First-principles data

DD-PBE0 on HSE06 geometries gives the complex formed by a La dopant on a Hf site and a Nb dopant on a Hf site in monoclinic hafnium oxide (charge +1, spin 1/2, about C1 symmetry, nucleus: Hf with 7 O at 2.00 to 2.42 Å, 2.2 Å from the atom with the most spin) a local spin population from Voronoi analysis of -0.013 electrons.

r2SCAN on r2SCAN+rVV10 geometries gives a surface O atom (bonded to H and Si, and to Zr of the adsorbate; level with the adsorbate-free surface's top heavy atom) beside the adsorbed product of the step O-Zr(NEtMe)3* + NH3 → O-Zr(NH2)(NEtMe)2* + HNEtMe (earlier: Zr(NEtMe)4 binds at O-H and loses NEtMe as HNEtMe) on (101) surface of α-cristobalite SiO2 with a single-silanol density of 4.9 nm⁻² (adsorption density 0.61 nm⁻²) (remark: the product may have lower forms) a Bader effective charge of oxygen in the ground state of -1.52 e and a Q_Bader of O (final state, incl. core-hole charge) of -1.05 e.